Calculated properties

Crystal; System; Functional; Remark; Distance of closest approach (at 1 eV) [Å]; Distance of closest approach (at 3 eV) [Å]; Distance of closest approach (at 10 eV) [Å]; Distance of closest approach (at 30 eV) [Å]; Distance of closest approach (at 100 eV) [Å]; Distance of closest approach (at 300 eV) [Å]
isolated S⁰–Co⁰ atom pair; energies in the center-of-mass system, collision at zero impact parameter, lowest state found; scalar-relativistic CCSD(T); not checked against measurements; 1.535; 1.470; 1.326; 1.121; 0.879; 0.685